β-Ga2O3, Sr_Ga, charge 0, spin 1/2, on the Ga site with 6 O at a mean 2.00 Å, about C1 symmetry, nucleus: Sr with 7 O at 2.25 to 2.95 Å, part of the defect, 2.39 Å from the atom with the most spin
functional: DD-PBE0 on HSE06 geometries
remark: a lower, rearranged state exists
⁸⁷Sr quadrupole coupling e²Qq/h: 81.0 MHz
atomic spin population (Voronoi partitioning): 0.012 electrons

tetragonal SrTiO3, Hg_Ti, charge -1, spin 1/2, about C1 symmetry, nucleus: Sr with 11 O at 2.54 to 2.91 Å, 3.41 Å from the atom with the most spin, mean of 2 alike
functional: r2SCAN on HSE06 geometries
remark: this charge is never the stable one; some of the distortion may be the host's own
⁸⁷Sr quadrupole coupling e²Qq/h: -14.9 MHz
atomic spin population (Voronoi partitioning): -0.002 electrons

monoclinic ZrO2 (P21/c), Si on Zr's site next to Sr on Zr's site, charge -1, spin 1/2, about C1 symmetry, nucleus: Sr with 8 O at 2.27 to 3.05 Å, part of the defect, 4.59 Å from the atom with the most spin
functional: DD-PBE0 on HSE06 geometries
remark: this charge is never the stable one
⁸⁷Sr quadrupole coupling e²Qq/h: 91.9 MHz
atomic spin population (Voronoi partitioning): 0.006 electrons

baddeleyite-type HfO2, Sr_Hf, charge -1, spin 1/2, about C1 symmetry, nucleus: Sr with 7 O at 2.28 to 2.48 Å, part of the defect, 2.38 Å from the atom with the most spin
functional: HSE06
remark: this charge is never the stable one
⁸⁷Sr quadrupole coupling e²Qq/h: 78.3 MHz
quadrupolar asymmetry parameter ηQ: 0.83
atomic spin population (Voronoi partitioning): 0.018 electrons
PAW-sphere s spin population of the atom: 0.007 electrons
l = 1 component of the spin population in the atom's PAW sphere: 0.010 electrons
Nd↑ − Nd↓ in the atom's PAW sphere: 0.009 electrons